Computed values

| formula | symmetry | case | method | E<sub>vac</sub> − E<sub>F</sub> [eV] |
|---|---|---|---|---|
| Zr2CN | R-3m | (10-14) surface | r2SCAN meta-GGA | 2.8 |
| (211)-oriented Fe<sub>8</sub>Co surface | I4/mmm | - | r2SCAN meta-GGA | 4.2 |
| (100)-oriented HfAl surface | Pnma | - | r2SCAN meta-GGA | 3.5 |
| (100)-oriented monoclinic trinickel tetraselenide surface | - | ISPIN = 1 | RPBE | 5.2 |
| (311)-oriented Er<sub>2</sub>Pd<sub>5</sub>Au<sub>5</sub> surface | C2/m | - | RPBE | 4.3 |
| Fe5Pt3 | P4/mmm | (103) surface | r2SCAN meta-GGA | 4.6 |
| HfMn6Sn6 | P6/mmm | (0001) surface | RPBE | 4.5 |
| (101)-oriented Ca<sub>3</sub>IrZn<sub>2</sub> surface | Pnma | - | r2SCAN meta-GGA | 2.6 |